{"compound": "Ga2 In2 S1 Se3", "space_group": "P3m1, trigonal", "method": "r2SCAN+D3(BJ)", "lattice parameter a [Å]": 3.839, "length of lattice vector c [Å]": 16.39, "ρ [g/cm³]": 5.063, "avg. NN distance rNN [Å]": 2.519, "shortest Se nearest-neighbour distance [Å]": 2.481, "longest Se bond length in the first coordination shell [Å]": 2.605}
{"compound": "Cd1 O1", "space_group": "Fm-3m, cubic", "system": "at 8 GPa", "method": "r2SCAN", "lattice parameter a [Å]": 4.650, "ρ [g/cm³]": 8.485, "avg. NN distance rNN [Å]": 2.325, "shortest Cd nearest-neighbour distance [Å]": 2.325, "longest Cd bond length in the first coordination shell [Å]": 2.325, "change in cell volume [%]": -4.675, "experiment": "Cd1 O1 (Fm-3m) at ambient pressure: density 8.15 g/cm³ (293 K, crystalline); Cd1 O1 (cubic, Fm-3m) at ambient pressure: a = 4.695 Å"}
{"compound": "Ti2S3O", "space_group": "Amm2", "system": "-0.8% uniaxial strain along [010]", "method": "PBEsol", "lattice parameter a [Å]": 3.267, "b-axis lattice constant [Å]": 8.180, "length of lattice vector c [Å]": 7.227, "ρ [g/cm³]": 3.576, "avg. NN distance rNN [Å]": 2.166, "shortest O nearest-neighbour distance [Å]": 1.926}
{"compound": "Pt1 S4 Zr1", "system": "free-standing 2D crystal, +1.6% uniaxial strain along a shortest lattice vector", "method": "PBE", "lattice parameter a [Å]": 3.690, "b-axis lattice constant [Å]": 5.936, "avg. NN distance rNN [Å]": 2.464, "height difference Δz between the highest and lowest atoms [Å]": 2.962, "shortest Zr nearest-neighbour distance [Å]": 2.576, "longest Zr bond length in the first coordination shell [Å]": 2.577}
{"compound": "L11 NiCu", "system": "at 1.5 GPa", "method": "PBEsol", "lattice parameter a [Å]": 2.465, "length of lattice vector c [Å]": 12.18, "ρ [g/cm³]": 9.508, "avg. NN distance rNN [Å]": 2.465}
{"compound": "N2 Nb1 V1", "space_group": "P-6, hexagonal", "system": "+1.5% biaxial strain in the (0001) plane", "method": "PBEsol", "lattice parameter a [Å]": 4.982, "length of lattice vector c [Å]": 5.467, "ρ [g/cm³]": 7.286, "avg. NN distance rNN [Å]": 2.124, "shortest Nb nearest-neighbour distance [Å]": 2.169, "longest Nb bond length in the first coordination shell [Å]": 2.203}
{"compound": "Mo2Cr2CN3", "space_group": "P3m1", "method": "PBE", "remark": "doubtful", "lattice parameter a [Å]": 2.805, "length of lattice vector c [Å]": 10.84, "ρ [g/cm³]": 7.870, "avg. NN distance rNN [Å]": 2.085, "shortest C nearest-neighbour distance [Å]": 2.047, "longest C bond length in the first coordination shell [Å]": 2.174}
{"compound": "Ge3 Ti5", "space_group": "P6_3/mcm, hexagonal", "system": "-1% biaxial strain in the (0001) plane", "method": "PBEsol", "lattice parameter a [Å]": 7.426, "length of lattice vector c [Å]": 5.173, "ρ [g/cm³]": 6.148, "avg. NN distance rNN [Å]": 2.555, "shortest Ge nearest-neighbour distance [Å]": 2.545, "longest Ge bond length in the first coordination shell [Å]": 3.053, "experiment": "unstrained Ge3 Ti5 (Mn5Si3 type (D8_8), P63/mcm): a = 7.552, c = 5.234 Å (X-ray diffraction)"}
{"compound": "Cd1 Fe1 Nb2 O7", "space_group": "Ima2, orthorhombic", "method": "PBE+U", "lattice parameter a [Å]": 7.373, "b-axis lattice constant [Å]": 10.45, "length of lattice vector c [Å]": 7.581}
{"compound": "La1 Sb1 Sc1", "space_group": "I4/mmm, tetragonal", "method": "PBEsol", "lattice parameter a [Å]": 4.482, "length of lattice vector c [Å]": 16.51, "ρ [g/cm³]": 6.120, "avg. NN distance rNN [Å]": 3.111}
{"compound": "LaMn4Bi12", "space_group": "Im-3", "method": "PBE", "lattice parameter a [Å]": 9.988}
{"compound": "Al1 In1 O6 Sc2", "space_group": "R3, rhombohedral", "system": "+1% biaxial strain in the (0001) plane", "method": "r2SCAN", "lattice parameter a [Å]": 5.311, "length of lattice vector c [Å]": 13.75, "ρ [g/cm³]": 4.861, "avg. NN distance rNN [Å]": 1.992, "shortest Sc nearest-neighbour distance [Å]": 2.059, "longest Sc bond length in the first coordination shell [Å]": 2.206}